Simulation summary

oxygen interstitial (O_i) in a-InGaZnO4 quenched at a rate of 3 K/ps, mean across sites by HSE (remark: a learned potential made the glass; not checked against measurements; it may sooner change its charge at most sites; a lower hop is often missed) => lowest single-hop barrier (charge 0, the O-O bond passes to another pair of O) 1.33 eV
interstitial H in amorphous In-Ta oxide (In:Ta = 5:1), mean over 4 sites with 2 In around the site by HSE (remark: a learned potential made the glass; not checked against measurements; in r2SCAN it would probably ionise first at most sites) => ΔE‡ of the lowest-barrier H hop among metals, defect charge -1 0.90 eV